Calculated properties

Crystal, Symmetry, System, Method, Remark, Result
NiSi2, "Fm-3m, no. 225", "dissolved Os, Δμi ≤ 0 and vacancy E_f ≥ 0 as the only bounds on the rich limits, no limits from other compounds", r²SCAN, this method missed its lab check, "equilibrium activation energy for diffusion by the Ni vacancy mechanism, relative to its most stable site (Ni-rich limit) 6.44 eV; activation energy for Ni-vacancy-mediated diffusion at equilibrium under Si-rich conditions, referenced to the most stable site 6.11 eV"
amorphous InGaZnO_x (In/Ga/Zn molar ratio 4/1/1), -, "O atom (bonded to 3 In and 1 Zn; 2.53 Å from the defect) at an O vacancy (charge +2; the missing O was bonded to 4 In; nearest metals In at 2.2 Å, In at 2.5 Å, In at 2.5 Å, In at 2.6 Å and In at 3.1 Å)", r²SCAN, such values missed their lab check; a learned potential made the glass, ¹⁷O C_Q -3.57 MHz; quadrupolar asymmetry parameter ηQ 0.18
reaction Ir(C2H4)2(Cp)* → Ir(C2H4)(Cp)* + C2H4* on Ir(111) precovered with 5.0 O per nm², -, simulation cell of 1.61 nm² in the surface plane, rev-vdW-DF2, this method missed its lab check on clean surfaces' barriers, activation energy from the adsorbed reactant 1.35 eV
amorphous InGaZnO_x (In/Ga/Zn molar ratio 1/3/2), -, "In atom (with a share of the trapped electrons; neighbours O at 2.10, 2.21, 2.23 and 2.56 Å; nearest metal Zn at 2.57 Å; 2.73 Å from the defect) at interstitial H (charge -1; as a hydroxyl; nearest metals Zn at 2.4 Å, Zn at 2.4 Å, Zn at 2.4 Å, Ga at 2.6 Å and In at 2.7 Å)", HSE06 on r²SCAN geometries, "such values missed their lab check, which had only other elements; a learned potential made the glass; metals trap two of the electrons, and in HSE06 such forms are almost never as stable as charge +1; includes a lasting rearrangement of the glass", ¹¹⁵In NMR quadrupolar coupling parameter C_Q -451 MHz; quadrupolar asymmetry parameter ηQ 0.17
cubic BN (boron nitride), "F-43m, no. 216", "Cu on the B site, charge +1, spin 3/2, about Td symmetry, nucleus: N with 3 B at 1.54 Å and 1 Cu at 1.80 Å, 1.8 Å from the atom with the most spin, mean of 4 alike", r²SCAN on HSE06 geometries, -, CQ(¹⁴N) 0.86 MHz; spin density integrated over the atom's Voronoi cell 0.344 electrons
TaN, "P-6m2, no. 187", "interstitial S diffusion, ground state S on an N site with that N atom ejected, highest saddle for diffusion in the (001) plane, S coordinated by 3 N and 3 Ta", r²SCAN, -, Bader charge on S -0.84 e; QTAIM atomic basin volume of S 11.4 Å³
lone Bi adatom on stepped Ru(0001) at the B step (triangular microfacet), -, -, transition-state theory on PBEsol, "the same calculation in r2SCAN+rVV10 missed its lab check on barriers; the prefactor is assumed, and may be tenfold off", "exchange-mediated step-descent rate per path, 25 °C 7.6e-08 s⁻¹; exchange-mediated step-descent rate per path, 100 °C 0.00055 s⁻¹; exchange-mediated step-descent rate per path, 250 °C 14 s⁻¹; exchange-mediated step-descent rate per path, 400 °C 3700 s⁻¹"
"vacancy-compensated Gd-doped HfO2 in the antipolar Pbca structure, 6.25% Gd on cation sites, 1.56% V_O on O sites", -, "-2% biaxial strain relative to the polar phase's (001) plane, lowest-energy orientation for this phase, one Hf30Gd2O63 SQS cell", r²SCAN, not checked against measurements, energy relative to the polar orthorhombic Pca2_1 film -39.1 meV per formula unit
wurtzite AlN, "P63mc, no. 186", "(V_Al + Zn_Al) complex, charge -1, spin 3/2, about Cs symmetry, nucleus: Al with 4 N at 1.87 to 1.89 Å, 3.75 Å from the atom with the most spin, mean of 2 alike", r²SCAN on HSE06 geometries, -, quadrupole coupling constant CQ(²⁷Al) -3.20 MHz; spin density integrated over the atom's Voronoi cell -0.002 electrons
RuSi, Pm-3m, "in biaxial tension in (111), equal strains in the plane, free along its normal", r²SCAN, past the first instability in r2SCAN, "bond distance r_Ru–Si (bond with the largest elongation, ε_biaxial = 6%) 2.646 Å; bond distance r_Ru–Si (bond with the largest elongation, ε_biaxial = 8%) 2.689 Å; bond distance r_Ru–Si (bond with the largest elongation, ε_biaxial = 10%) 2.733 Å; bond distance r_Ru–Si (bond with the largest elongation, ε_biaxial = 12%) 2.777 Å; bond distance r_Ru–Si (bond with the largest elongation, ε_biaxial = 14%) 2.822 Å; bond distance r_Ru–Si (bond with the largest elongation, ε_biaxial = 16%) 2.867 Å"
Sn–O bond cleavage in Sn(OH)F2-OSn(OH)3 (a cluster model of SnO2) by F⁻ in aqueous solution, -, "3 additional explicit water molecules, 1 M etchant, pathway in which the metal first binds the incoming group", ωB97M-V/C-PCM//B3LYP-D4, "this method missed its lab check; the metal has fewer neighbors than in many solids, so may react far more easily than its film; the metal may hold too few waters; ωB97M-V's barriers on metals are below measured ones; forms with a further bridge, which can be much lower, were left out", "Δ‡G at 25 °C (greatest increase from the reactants or any preceding local minimum) 71.6 kJ/mol; log10 k (Eyring, per bond, k in s⁻¹, 25 °C, 1 M etchant) 0.3"
gas-phase ligand exchange Ti(CH3)2Cp2 + AlCl3 → Ti(CH3)Cp2Cl + Al(CH3)Cl2, -, -, transition-state theory with Eckart tunneling on PBE0-D3(BJ)//ωB97X-D3(BJ), "not checked against measurements; overstated, as the saddle lies below the reactants", "log10 rate constant (cm3 molecule-1 s-1, 100 °C, high-P limit) -9.6; log10 rate constant (cm3 molecule-1 s-1, 200 °C, high-P limit) -9.6; log10 rate constant (cm3 molecule-1 s-1, 300 °C, high-P limit) -10.2; log10 rate constant (cm3 molecule-1 s-1, 400 °C, high-P limit) -11.0"
ordered Hf0.5Zr0.5O2, "Pc, no. 7", "(Al_Zr + Al_Zr) complex, polar orthorhombic phase, Hf and Zr in alternate (001) planes, charge -1, spin 1/2, about C1 symmetry, nucleus: Zr with 7 O at 2.04 to 2.32 Å, 3.55 Å from the atom with the most spin", r²SCAN on HSE06 geometries, this charge is never the stable one; the isotropic part is numerically unsure by about 3 MHz; the isotropic part lacks core polarization; in a test radical the isotropic part was over 25% off the all-electron value, a_iso(⁹¹Zr) 4.83 MHz
"loss of one H atom from adsorbed Mo(CH2CHCHCH2)3 to the Mo(110) surface, leaving Mo(CH2CHCHCH2)2(CH2CHCCH2)* and H*, at a CO precoverage of 9.1 per nm²", -, simulation cell of 1.75 nm² in the surface plane, optB88-vdW//rev-vdW-DF2, the same calculation in rev-vdW-DF2 missed its lab check on clean surfaces' barriers; it binds differently on the clean surface, "transition-state energy relative to that on the clean surface, both referenced to the gas phase 5.40 eV"
otherwise H-terminated Si(110), -, "band of the Si-H stretch of SiH bonded to Ge and two Si (one mode per cell) beside the reacting site before the step SiH3CH3(g) → SiH2CH3* + H* (at two bonded surface atoms (bare Ge and bare Ge)), lateral cell size 1.3 nm²", PBEsol, -, mean bond length ⟨r⟩ of the stretching bonds 1.513 Å
monoclinic ZrO2, "P21/c, no. 14", "(Nb_Zr + Ga_Zr) complex, charge +1, spin 1/2, about C1 symmetry, nucleus: Zr with 7 O at 2.04 to 2.27 Å, 2.27 Å from the atom with the most spin", r²SCAN on HSE06 geometries, "a lower, rearranged state exists; the isotropic part is numerically unsure by about 3 MHz; the isotropic part lacks core polarization; in a test radical the isotropic part was over 25% off the all-electron value", a_iso(⁹¹Zr) 9.36 MHz
interstitial O in amorphous In-Ga oxide (In:Ga = 2:1), -, "at a site where it rests at charge 0 as a peroxide ion, with O bonded to Ga at 2.14 Å, In at 2.24 Å, In at 2.44 Å, and O bonded to Ga at 2.05 Å, In at 2.23 Å, In at 2.40 Å, In at 2.63 Å", HISS, "a learned potential made the glass; not checked against measurements, and a related check on crystals missed; one site in one model", (0/−2) defect level above the top of the valence band 1.59 eV
bare NiAl(110), -, "ordered monolayer of the phosphonic acid C6H2F5O3P (R-PO(OH)2 → RPO3H* + ½ H2, R = pentafluorophenyl), 3.46 molecules per nm², 2 per cell", rev-vdW-DF2, this kind of calculation missed its lab check; such tilts were far too large, average chain tilt angle with respect to the surface normal 30 degrees
"hydroxylated m-HfO2(-111) with 2.3 terminal OH, 2.3 bridging OH and 2.3 H2O per nm²", -, "surface Hf atom (bonded to 6 O, and to F of the adsorbate; 2.4 Å below the adsorbate-free surface's top heavy atom) beside reacted HF (split into F (on Hf) and H (on O)), surface coverage 0.76 nm⁻²", HSE06 ΔSCF on r²SCAN+rVV10 geometries, "its lab check passed, but had no case like this; other products may be lower; less sure for a transition metal in a compound", Hf 4f7/2 core-level shift with respect to the substrate line 0.23 eV
diffusion of the interstitial B along the Σ7 (321)[-111] symmetric tilt grain boundary in CsCl-type RuAl, -, -, PBEsol, not checked against measurements, segregation energy relative to the same defect in bulk RuAl (negative = favourable) -1.49 eV
gaseous PHEt, -, name: ethylhydridophosphorus, binary-encounter-Bethe (BEB) theory on G0W0 levels//ωB97X-D3(BJ), not checked against measurements, total ionization cross section at an incident electron energy of 70 eV 10.4 Å²; total ionization cross section at an incident electron energy of 100 eV 9.80 Å²; total ionization cross section at an incident electron energy of 200 eV 7.46 Å²; total ionization cross section at an incident electron energy of 500 eV 4.23 Å²; total ionization cross section at an incident electron energy of 1000 eV 2.53 Å²
reaction WF6* + H* → WF5* + HF* on Si-terminated tetragonal WSi2(112) precovered with 7.2 H per nm², -, simulation cell of 1.24 nm² in the surface plane, rev-vdW-DF2, "this method missed its lab check on clean surfaces' barriers; the layer rearranges into a higher form than its reference, and a lower one may exist; only an estimate, as no saddle converged", reaction barrier referenced to the separately adsorbed reactants 2.57 eV
amorphous SiO2 with 2.1 OSiMe3 and 2.1 OH per nm², -, "surface C atom (bonded to 3 H, and to C of the adsorbate; 1.0 Å below the adsorbate-free surface's top heavy atom) beside reacted tBuCOOH (turned into C6H13O2 (with CH3 from the slab, on Si)), coverage 0.69 per nm²", PBEsol ΔSCF on r²SCAN+rVV10 geometries, "its lab check passed, but had no case like this; one small patch, and a learned potential made the glass; the surface is metastable, as it has a lower form; other products may be lower", "C 1s binding energy (referenced to the vacuum level of the adsorbate-free surface, calibrated to one measured line) 289.23 eV"
C, Fd-3m, "Sb on C's site, charge 0, spin 1/2, about C3v symmetry, nucleus: C with 4 C at 1.54 to 1.55 Å, 6.13 Å from the atom with the most spin", HSE06, the cell is far too small for this state, smallest-magnitude principal component of the carbon-13 HFC tensor 36.0 MHz; ¹³C hyperfine tensor eigenvalue with the second-largest absolute value 36.0 MHz; principal ¹³C hyperfine coupling constant of largest magnitude 36.1 MHz; core polarisation term of the ¹³C isotropic HFCC 0.91 MHz